- L12 Pd3Pt (space group Pm-3m): MACE-MPA-0 (machine-learned potential) elastic Debye temperature 270.6 K
- TeSe (space group C2): LDA elastic Debye temperature 213.3 K
- BaSrZrO$_4$ (space group Cmcm): rigid-ion Morse (force field) elastic Debye temperature 422.2 K
- CsRb$_3$PbCl$_6$ (space group R$\bar{3}$c): PET-MAD-S 1.6+D3(BJ) (machine-learned potential) elastic Debye temperature 152.6 K
- CdZn$_4$S$_3$Te$_2$ (space group R3m): PBE elastic Debye temperature 249.1 K
- HfZrGeSiO$_8$ (space group I$\bar{4}$): SevenNet-l3i5+D3(BJ) (machine-learned potential) elastic Debye temperature 558.0 K
- GaAlIn2O6 (space group R3): SevenNet-l3i5 (machine-learned potential) elastic Debye temperature 522.0 K
- Cd$_4$SeS$_3$ (space group Pm$\bar{3}$m): MACE-MPA-0 (machine-learned potential) elastic Debye temperature 268.0 K
- Ru$_2$GaAl (space group P4/mmm): PBEsol elastic Debye temperature 484.6 K
- In$_5$P$_3$As$_2$ (space group Cm): PET-MAD-S 1.6 (machine-learned potential) elastic Debye temperature 259.1 K
- Mn$_2$V$_2$O$_7$ (space group C2/m): r²SCAN elastic Debye temperature 465.1 K
- TiCrTa$_2$O$_8$ (space group Imm2): CHGNet 0.3.0 (machine-learned potential) elastic Debye temperature 400.1 K